compound & space group & system & method & remark & total magnetization of the cell [Bohr magnetons] & highest spin moment of any atom [Bohr magnetons] \\
\hline
GeGa2O4 & Ama2 & Sn substituting for Ga, 1 in 12 & vdW-DF-cx & - & 0.999 & 0.315 \\
SnNb2MoS8 & P3m1, trigonal & neutral sulfur-site vacancy (site 7 of 8), 36-atom simulation cell & HSE12 & - & 7.875 & 0.637 \\
InSiTe3 & P-31m & Ru substituting for In, 1 in 6 & rVV10 & doubtful & 0.482 & 0.163 \\
Pb6S5Se & P-3m1, trigonal & nitrogen substitutional on sulfur (site 2 of 3), 1/15 substitution & HSE06 hybrid DFT & doubtful & 1 & 0.152 \\